Computed values

Within r²SCAN, ordered Ga$_{0.25}$Al$_{0.75}$Sb in Cc, monoclinic (remark: doubtful) is found to have an average electron effective mass of 0.11 m_0.